Simulation summary

* InO4Sb (space group Cmmm, No. 65): r2SCAN meta-GGA formation enthalpy -1.70 eV/atom
* CsKCrI4 (space group P42/mmc): r2SCAN meta-GGA ρ 3.58 g/cm3, ΔE vs. competing phases 47 meV/atom, atomisation energy per atom 2.66 eV/atom
* CuF3 (space group R-3c, No. 167): HSE06 hybrid DFT formation enthalpy -1.47 eV/atom
* MgMnO4Zn2 (space group P3m1, No. 156): r²SCAN+U+rVV10 formation enthalpy -2.06 eV/atom
* Bi2Ge2Te5 (space group P3m1): r²SCAN+D4 total magnetic moment per atom 0.00 μB/atom
* CaN4P2 (space group I-4, No. 82): r2SCAN meta-GGA modulus of rigidity (G) 79 GPa, elastic modulus 199 GPa
* F12Hg4Rb3 (space group Im-3m, No. 229): r2SCAN meta-GGA computed bandgap energy 0.00 eV
* Fe2O5Sr3 (space group Cmmm, No. 65): r²SCAN linear response, mean field Néel temperature in the mean-field approximation (linear response) 497 K